Simulation summary

ωB97M-V/C-PCM//B3LYP-D4 with no outer waters gives the aqueous equilibrium [Fe(H2O)6]³⁺ + C2H4O7P2⁴⁻ ⇌ [Fe(C2H5O7P2)(OH)(H2O)3]⁻ + 2 H2O (ligand, in any protonation state: 1-hydroxyethane-1,1-diphosphonate) (remark: the same calculation in ωB97M-V/SMD missed its lab check) a log10 of the binding constant at 25 °C of 83.4.
RPBE gives the C11b WSi2 (323) twin boundary (remark: not checked against measurements) a grain boundary energy of 1.453 J/m².
rev-vdW-DF2//r²SCAN+rVV10 predicts that the reaction Hf(NMe2)4* → Hf vacancy + Hf(NMe2)4(g) at a top Hf atom (originally bonded to 5 F and 1 O) on amorphous HfO2 with 6.7 F per nm² (1.19 nm² cell) (remark: not checked against measurements; a state may be metastable; one patch of a glass that a learned potential made; the surface is metastable, as it has a lower form) has a desorption energy of the etch product of 3.07 eV.
harmonic transition-state theory on rev-vdW-DF2 gives the elementary step CHC* → C2* + H* on CO-covered Ru(0001) with 7.9 preadsorbed CO per nm² (cell cross-section 1.02 nm^2) (remark: this method missed its lab check on clean surfaces' barriers) a log10 of the forward rate constant in s⁻¹ (200 °C) of -2.7, a log10 of the forward rate constant in s⁻¹ (300 °C) of 0.1, a log10 of the forward rate constant in s⁻¹ (400 °C) of 2.1 and a log10 of the backward rate constant in s⁻¹ (300 °C, per site at unit coverages) of 5.5.
binary-encounter-Bethe (BEB) theory on Hartree-Fock orbitals with an ωB97M-V threshold predicts that gaseous ZrCpCl3 (name: trichloro(cyclopentadienyl)zirconium) (remark: not checked against measurements; Hartree-Fock's electronic state may differ from DFT's) has a total electron-impact ionization cross section at 70 eV of 22.6 Å², a total electron-impact ionization cross section at 100 eV of 22.0 Å², a total electron-impact ionization cross section at 200 eV of 17.3 Å², a total electron-impact ionization cross section at 500 eV of 10.1 Å² and a total electron-impact ionization cross section at 1000 eV of 6.11 Å².
LAK on r²SCAN geometries gives a Zn atom (bonded to 4 O at 1.88 to 2.16 Å) in amorphous InGaZnO4 of low density (5.53 g/cm³) (defect-free, quenched sample 1) (remark: such values missed their lab check; a learned potential made the glass; the sign means little, as η is near 1) a quadrupole coupling C_Q of ⁶⁷Zn of -26.1 MHz.
PBE0-D3(BJ) gives the gas-phase reaction ZrEtCl3 → ZrHCl3 + C2H4 (remark: not checked against measurements) a reaction enthalpy at 298 K of 155.5 kJ/mol and a reaction entropy at 298 K and 1 bar of 138 J/(mol K).
ωB97M-V//ωB97X-D3(BJ) gives the gas-phase dissociation HfCl2(OH)⁻ → HfCl(OH)⁻ + Cl (remark: not checked against measurements) a dissociation energy at 0 K of 5.39 eV.